- pristine cobalt (0001) substrate, surface Co atom (bonded to 9 Co, and to C of the adsorbate; 0.1 Å above the adsorbate-free surface's top heavy atom; one of 5 alike) beside the adsorbed product of the step Ru(dmbd)(CO)3 → Ru(dmbd)(CO)2* + CO* (dmbd = 2,3-dimethylbutadiene), 1.19 nm⁻² coverage: r²SCAN on r²SCAN+rVV10 geometries (remark: the product may have lower forms) atoms-in-molecules (AIM) charge on Co in the ground state 0.09 e, Bader charge on core-ionised Co, counting the hole's positive charge -0.01 e, site-resolved Co spin moment in the electronic ground state 1.60 Bohr magnetons, Co atomic spin moment (core-hole state) 0.33 Bohr magnetons, range (max − min) of Co 2p3/2 shifts over like atoms in the initial-state approximation 0.05 eV
- clean Si-Co-Si trilayer-terminated CoSi2(111), surface Co atom (bonded to 7 Si, and to C of the adsorbate; 0.6 Å below the adsorbate-free surface's top heavy atom) beside intact adsorbed COS, 0.91 nm⁻² coverage: r²SCAN on r²SCAN+rVV10 geometries (remark: at best metastable, as a reacted form is lower) atoms-in-molecules (AIM) charge on Co in the ground state -0.91 e, Bader charge on core-ionised Co, counting the hole's positive charge -0.68 e
- extra cobalt atom in organosilicate glass (SiCOH) in which every Si bears one methyl group, charge state q = 0, arithmetic mean over cells: DFT (r2SCAN) (remark: the glass is a bond-switching model) Bader charge of Co at the start of migration 0.84 e, total magnetization at the starting point of the migration path 2.3 Bohr magnetons, nearest-neighbour distance of Co in the initial state of migration 1.54 Å, elastic strain energy of the glass network at the start of migration 5.00 eV